* MgHg2PbTeS3 (P1): r²SCAN (remark: doubtful) effective mass of electrons 0.42 m_e
* Sr2SeH2 (I4/mmm): LDA (remark: doubtful) effective mass of electrons 0.35 m_e
* TlAsF4 (C2): GGA-PBEsol effective mass of electrons 1.34 m_e
* Ga2Cu2Se3S (C2): GGA-PBEsol effective mass of electrons 0.05 m_e
* Sr2Pb4Te5S (C2/m): r²SCAN+rVV10 effective mass of electrons 0.20 m_e
* SrCa2As2 (P-3m1): r²SCAN+D3(BJ)-ATM effective mass of electrons 0.71 m_e
* LiCaScF6 (P-6): GGA-PBEsol (remark: doubtful) effective mass of electrons 4.37 m_e
* B4AsP3 (P-43m): GLLB-SC effective mass of electrons 0.32 m_e